DFT results

| compound | case | functional | result |
|---|---|---|---|
| hexagonal La2O3 | Cr_{La}, 0 charge state, S = 3/2, symmetry close to Cs | r²SCAN on HSE06 geometries | N↑ − N↓ summed over all Cr atoms 2.73 electrons; N↑ − N↓ summed over all La atoms 0.05 electrons; N↑ − N↓ summed over all O atoms 0.22 electrons |
| rutile SnO2 | Cr_{Sn}, charge 0, S = 1, approximately D2h symmetry | DD-PBE0 on HSE06 geometries | N↑ − N↓ summed over all Cr atoms 2.04 electrons; N↑ − N↓ summed over all O atoms -0.07 electrons; N↑ − N↓ summed over all Sn atoms 0.03 electrons |